Computed values

monoclinic La8AuSn2 (C2/m)
functional: r²SCAN
stiffness matrix element C44: 22.3 GPa
stiffness matrix element C55: 9.6 GPa
stiffness matrix element C66: 18.9 GPa
stiffness matrix element C15: -5.0 GPa
stiffness matrix element C25: 3.1 GPa
stiffness matrix element C35: -4.2 GPa

monoclinic Ca4GeSb (C2/c)
functional: r²SCAN
DOS(EF) (with SOC): 0.20 per eV per atom

tetragonal BaCu2 (I4_1/amd)
functional: r²SCAN
enthalpy of formation: 0.01 eV per atom

La8Ir3AuTe4 (R-3m)
functional: r2SCAN+rVV10
average Bader volume per La atom: 23.1 Å3
average Bader volume per Ir atom: 33.8 Å3
average Bader volume per Au atom: 34.6 Å3
average Bader volume per Te atom: 41.8 Å3

tetragonal Rh5In4Sn (P4/mmm)
functional: r²SCAN
bulk elastic modulus: 169 GPa

tetragonal protactinium diphosphide (PaP2) (P4/nmm)
functional: r²SCAN
n(Pa 6d) per atom summed over filled states: 3.0
n(Pa 5f) per atom summed over filled states: 1.7
occupied Pa 5f band centre relative to EF: -1.71 eV
n(P 3p) per atom summed over filled states: 3.3
occupied P 3p band centre relative to EF: -3.10 eV

rhombohedral NaLi2AsI6 (R3)
functional: r2SCAN+rVV10
energy separation between the two highest valence bands: 0.07 eV

orthorhombic Sc3MnGa2 (Cmmm)
functional: r²SCAN
stiffness matrix element C44: 68.3 GPa
stiffness matrix element C55: 69.2 GPa
stiffness matrix element C66: 18.5 GPa

tetragonal LaPt3Ga4 (P4/mmm)
functional: r²SCAN
calculated band-gap energy: 0.00 eV

tetragonal Nb5W4Mn (P4/mmm)
functional: r²SCAN
bare intraband plasma frequency ħω_p: 6.14 eV
minimum unscreened plasma energy over polarizations: 5.05 eV
lowest plasmon energy: 22.90 eV
Q_LSP (−ε′/ε″) at 633 nm: 0.19
fraction of incident sunlight absorbed by an opaque specimen: 34 %
luminous transmittance T_lum for a 10 nm thin film: 20 %

monoclinic Ca2MoO4F (C2/m)
functional: r2SCAN+U
mh* (∥ b): 1.6 m_e
hole effective mass along [100]: 9.8 m_e

MgPd2Sb2 (Pmmn)
functional: r²SCAN
Fermi-level DOS projected onto Pd 4d orbitals (per eV per Pd atom): 0.29
Fermi-level DOS projected onto Sb 5s orbitals (per eV per Sb atom): 0.12
Fermi-level DOS projected onto Sb 5p orbitals (per eV per Sb atom): 0.65